Simulation summary

Ge on Zr's site next to Ti on Zr's site in monoclinic ZrO2 (space group P21/c) (charge -2, atom: Ge with 3 O at 1.92 to 2.02 Å, part of the defect) was studied in PBEsol ΔSCF on r2SCAN geometries (remark: such values missed their lab check), where its Ge 2p binding energy minus that of germanium substituting for zirconium in charge state 0 equals -1.85 eV.

Within DFT (r2SCAN), the F-43m InSb host with mercury incorporated at 3.12% of the indium lattice positions (4.5×10²⁰ cm⁻³) (neutral dopants in a periodic supercell, lattice constants fixed at the undoped r2SCAN+rVV10 values, without SOC) (remark: the same calculation in HSE06 missed its lab check) is found to have a computed ΔE_g on doping (host-like band edges) of -0.051 eV.

thermal ALD of Mo2N by sequential Mo(C6H6)2, then NH3, then H2 exposures on Mo/N-terminated β-phase Mo2N(001) (doses: 10 Pa for 2 s then 100 Pa for 10 s then 100 Pa for 10 s, with 5 s purges) was studied in a mean-field microkinetic model on optB88-vdW//rev-vdW-DF2 (worse than guessing on published processes) (remark: this model missed its lab check; the model lacks some of a nitride's states, so a lack of growth may be false; the model has no sink for the precursor's carbon, so any that stays limits growth; saturation is unsure, as dense layers rebuild the surface; no growth of Mo2N, with solid C favoured; that may be false, as this functional puts deposition too far uphill; the lack of growth may be false, as a ligand can't leave in the model), where its net Mo deposition per ALD cycle at 200 °C equals 0.00 atoms/nm² and its net N deposition per ALD cycle at 200 °C equals 0.00 atoms/nm².

ReCl5 + SiH4 → Re(SiH3)Cl4 + HCl (silylation, gas phase) was studied in transition-state theory with Eckart tunneling on PBE0-D3(BJ)//ωB97X-D3(BJ) (remark: not checked against measurements; strong spin-orbit coupling is left out), where its log10 rate constant (cm3 molecule-1 s-1, 100 °C, high-P limit) equals -24.3, its log10 rate constant (cm3 molecule-1 s-1, 200 °C, high-P limit) equals -21.8, its log10 rate constant (cm3 molecule-1 s-1, 300 °C, high-P limit) equals -20.1 and its log10 rate constant (cm3 molecule-1 s-1, 400 °C, high-P limit) equals -18.9.

Within PBEsol on HSE06 geometries, a hydrogen–zirconium defect pair (H_i–Zr_Al) in AlN (aluminium nitride) (charge -1, spin 1/2, about Cs symmetry, nucleus: Al with 4 N at 1.83 to 1.91 Å, 5.31 Å from the atom with the most spin) (remark: the sign means little, as η is near 1) is found to have a ²⁷Al quadrupolar coupling constant of -3.58 MHz.

Within hybrid DFT (HSE06), an yttrium–gallium defect pair (Y_Zr–Ga_Hf) in HfZrO4 (hafnium zirconate) (space group Pc) (polar orthorhombic phase, Hf and Zr in alternate (001) planes, charge -1, spin 1/2, about C1 symmetry, nucleus: O with 1 Hf at 2.04 Å, 1 Ga at 2.06 Å and 1 Zr at 2.19 Å, 2.58 Å from the atom with the most spin) (remark: this charge is never the stable one) is found to have a ¹⁷O A_iso of -14.0 MHz, an A_dip(¹⁷O) (A∥ = A_iso + 2A_dip) of -12.3 MHz, an eQV_zz/h at the ¹⁷O nucleus of -2.10 MHz, a η_EFG of 0.38, a net spin within the atom's Voronoi cell of 0.069 electrons and a N_s↑ − N_s↓ in the atom's PAW sphere of 0.002 electrons.

Within PW6B95-D3(BJ)//ωB97X-D3(BJ), the vapor-phase protonolysis MeCpRh(chd) + PH3 → Rh(PH2)(chd) + MeCpH (MeCpH: 1-methylcyclopentadiene, chd: 1,3-cyclohexadiene) (remark: the same calculation in ωB97M-V missed its lab check on activation energies; the saddle lies below the separated products) is found to have a Δ‡H at 298 K (singlet PES, referenced to separated reactants) of 122.3 kJ/mol.

free-standing monolayer 1H-MoS2 with a vacancy of one Mo and all its six S neighbours (in a periodic sheet of 74 atoms) was studied in RPBE-D3(0) on r2SCAN+rVV10 geometries, where its total magnetic moment μ_tot (spin contribution) equals 6 μ_B.

Within DD-RSH-CAM, Ti on Ge's site in rutile GeO2 (space group P42/mnm) (remark: not converged with the cell's size; this method missed its lab check on levels) is found to have an emission FWHM at 300 K for electron capture in charge state +1 of 0.79 eV.

Within hybrid DFT (HSE06), chromium substituting for boron (Cr_B) in zincblende boron nitride (charge -1, spin 2, about Cs symmetry, nucleus: B with 4 N at 1.51 to 1.59 Å, 2.58 Å from the atom with the most spin, mean of 4 alike) (remark: in a test radical the isotropic part was over 25% off the all-electron value) is found to have an a_iso(¹¹B) of 3.08 MHz and an axial part b of the boron-11 hyperfine tensor (where A∥ = a + 2b) of 1.25 MHz.

A tantalum–lanthanum defect pair (Ta_Hf–La_Hf) in o-hafnium(IV) oxide (space group Pca21) (q = +1, S = 1/2, approximately C1 symmetry) was studied in DD-PBE0 on HSE06 geometries (remark: a lower, rearranged state exists; the electron may be partly the host's own), where its sum of Hf atomic spin populations equals -0.02 electrons, its sum of La atomic spin populations equals 0.03 electrons, its sum of O atomic spin populations equals 0.99 electrons and its sum of Ta atomic spin populations equals 0.00 electrons.

An O atom (bonded to 2 Ga and 1 Zn; 3.52 Å from the defect) at interstitial H (charge -1; as H on metal; nearest metals Ga at 1.6 Å, Zn at 2.2 Å, Ga at 2.5 Å, Zn at 2.9 Å and Zn at 3.0 Å) in a-Ga-Zn-O (cation ratio Ga:Zn = 1:1) was studied in DFT (r2SCAN) (remark: not checked against measurements; a learned potential made the glass; usually not the lowest form at this charge; without the cell's charged background, about 0.2 eV higher per unit of positive charge; with the core hole its sign may differ), where its ΔE_B(O 1s, initial state) with respect to the pristine-film O average equals -0.63 eV and its change in the atom's initial-state O 1s binding energy on introducing the defect equals -0.23 eV.

the gas-phase reaction of MoOCl3 with CH3CH(CH3)OH giving MoO(CH3CH(CH3)O)Cl2 and HCl was studied in ωB97M-V//ωB97X-D3(BJ) (remark: this method missed its lab check on activation energies; the saddle lies below the separated products), where its Δ‡H at 298 K (doublet PES, referenced to separated reactants) equals -26.6 kJ/mol.

the adduct Cu(acac)2·HN(CH3)2 preceding the gas-phase protolysis to Cu(N(CH3)2)(acac) + Hacac (doublet; Hacac: acetylacetone (enol), acac: acetylacetonate) was studied in ωB97M-V//ωB97X-D3(BJ) (remark: not checked against measurements), where its 298 K enthalpy referenced to the isolated reactants equals -54.4 kJ/mol.

The oxygen recoil atom in InGaZnO4 (indium gallium zinc oxide) (layered Ga/Zn-ordered structure (b < a < c), PKA bonded to 2 Ga and 2 Zn, 182-atom supercell at 0 K, recoil along [0.54 1 0.46], 52° from aiming at a bonded neighbour, passing 1.1 Å from the In atom 4.6 Å ahead, one trajectory after a 14.3 eV recoil) was studied in HSE06 on r2SCAN geometries (remark: not checked against measurements), where its stored energy of the relaxed damage equals 5.80 eV.

the third transition state in the aqueous cleavage of the Si-O bond of Si(OH)3-OAs(OH)2 (a cluster model of arsenic-doped oxide) by HF2⁻ with NH4⁺ (3 further explicit waters, etchant at 1 mol/L, its parts already together, associative path; at this point: Si-O breaks) was studied in B3LYP-D4/C-PCM, where its Si-O bond distance (bond to the leaving group) equals 2.217 Å and its magnitude of the imaginary frequency ν‡ equals 108 cm^-1.

Within PBEsol ΔSCF on r2SCAN+rVV10 geometries, a surface Ta atom (bonded to 2 H and 10 Ta; level with the adsorbate-free surface's top heavy atom; one of 3 alike) beside reacted trisilylamine (split into H3NSi3 (on Ta) and 6 × H (on Ta)) on adsorbate-free Ta(110) (at a coverage of 0.81/nm²) (remark: its lab check passed, but had no case like this; other products may be lower) is found to have a Ta 4f7/2 core-level binding energy relative to E_F (calibrated against one experimental peak) of 21.97 eV and a Ta 4f7/2 CLS relative to the substrate component of 0.41 eV.

Ru(EtCp)2 adsorbed on GaN(0001), with NH2 on three in four of the top Ga atoms and NH3 on the rest (coverage 0.95 per nm², intact) was studied in r2SCAN+rVV10 (remark: the slab has an unscreened polarization field), where its surface deformation energy equals 0.00 eV, its deformation energy of the adsorbate equals 0.01 eV, its interaction energy of the deformed adsorbate and surface equals -0.74 eV and its E_ads,nl (nonlocal dispersion part of the adsorption energy) equals -0.57 eV.

Within r2SCAN+rVV10//rev-vdW-DF2, the N2H4* → NH2NH* + H* step on iridium(111) carrying 2.5 preadsorbed N,N'-dimethylacetamidinate (Me-amd) ligands per nm² (1.61 nm² cell, Me-amd: N,N'-dimethylacetamidinate) (remark: the same calculation in rev-vdW-DF2 missed its lab check on clean surfaces' barriers; the clean surface's cell may differ in width) is found to have a transition-state destabilisation relative to the clean surface, both energies referenced to the gas (positive = less stable) of 0.51 eV.

A germanium–germanium defect pair (Ge_Al–Ge_Al) in α-aluminum(III) oxide (space group R-3c) (charge +1, spin 1/2, about C3 symmetry, nucleus: Al with 6 O at 1.83 to 2.00 Å, 3.4 Å from the atom with the most spin, mean of 3 alike) was studied in hybrid DFT (HSE06) (remark: this charge is never the stable one), where its net spin within the atom's Voronoi cell equals 0.002 electrons, its spin-up minus spin-down p occupation in the atom's PAW sphere equals 0.001 electrons and its d-orbital spin population in the atom's PAW sphere equals 0.001 electrons.

diffusion of the pair of substitutional Mg and a vacancy on Ni sites along the (011) twin boundary in MnP-type NiSi was studied in DFT (PBEsol) (remark: not checked against measurements; a path might leave an antisite behind), where its [100] migration barrier equals 1.98 eV, its [01-1] migration barrier equals 2.59 eV, its migration barrier along the easiest direction, referenced to bulk equals -0.30 eV and its migration barrier in the easiest direction minus the bulk's, plus the segregation energy equals -1.23 eV.

Within HSE06 + one-dimensional multiphonon theory, Ga on Sn's site in rutile SnO2 (space group P42/mnm) (net spin 2 μB at charge +1 and 1 μB at charge 0, in a metastable form at charge 0) (remark: the carrier changes its orbital on the way; from an extrapolated curve; other routes probably dominate; such values missed their lab check badly, and real capture can be far faster) is found to have a direct nonradiative multiphonon electron capture cross section at T = 300 K, initial charge state +1 of 7.1e-22 cm², a direct nonradiative multiphonon electron capture cross section at T = 150 K, initial charge state +1 of 1.4e-22 cm², a direct nonradiative multiphonon electron capture cross section at T = 450 K, initial charge state +1 of 2.5e-21 cm², a C_n (300 K, direct multiphonon capture, defect charge q = +1 before capture) of 1.7e-14 cm³/s and a local Arrhenius activation energy of the electron-capture cross-section σ_n at about 300 K, trap charge +1 before capture of 0.08 eV.

Within r2SCAN ΔSCF, the O atom (of those within 4 Å) whose 1s level changes most at an O vacancy holding one H (charge -1; with two electrons trapped on metals) in a-In-Zn-O (cation ratio In:Zn = 1:3) (remark: not checked against measurements; a learned potential made the glass; without the cell's charged background, about 0.2 eV higher per unit of positive charge; most sites may ionize in a larger cell; some sites aren't minima in HSE06; some sites include a lasting rearrangement of the glass; most sites are probably less stable than at charge +1) is found to have an O 1s core-level shift (CLS) averaged over 27 sites and referenced to the mean O binding energy in the defect-free film of -0.52 eV, a lowest of 27 site-resolved oxygen 1s binding-energy shifts, with the oxygen mean in the defect-free film taken as zero of -1.67 eV, a highest O 1s core-level shift among 27 sites, relative to the mean O 1s binding energy of the defect-free film of 0.77 eV, a mean core-level binding-energy shift ΔE_B of O 1s (3 sites bonded to 2 In and 2 Zn, zero at the O average of the defect-free film) of -0.38 eV, a mean core-level binding-energy shift ΔE_B of O 1s (6 sites bonded to 1 In and 2 Zn, zero at the O average of the defect-free film) of -1.09 eV and a mean core-level binding-energy shift ΔE_B of O 1s (3 sites bonded to 1 In and 3 Zn, zero at the O average of the defect-free film) of 0.03 eV.

Pt (platinum) (space group Fm-3m) ([100] tensile deformation with full transverse and shear relaxation) was studied in RPBE (remark: sensitive to the electronic smearing; past the first instability in r2SCAN), where its σ_true (tension, ε = 7.5%) equals 9.14 GPa, its σ_true (tension, ε = 10%) equals 12.1 GPa, its σ_true (tension, ε = 12.5%) equals 15.3 GPa, its σ_true (tension, ε = 15%) equals 18.3 GPa, its σ_true (tension, ε = 17.5%) equals 20.8 GPa and its σ_true (tension, ε = 20%) equals 22.6 GPa.